First-principles data

formula & symmetry & system & method & thermopower at room temperature for electron doping of 10¹⁸ cm⁻³ (scattering rate ∝ DOS) [μV K⁻¹] & thermopower at room temperature for hole doping of 10¹⁸ cm⁻³ (scattering rate ∝ DOS) [μV K⁻¹] \\
\hline
PtI$_2$ & P2$_1$/c, no. 14 & temperature: 300, doping: 18 & scattering in proportion to the density of states in r²SCAN & -424 & 530 \\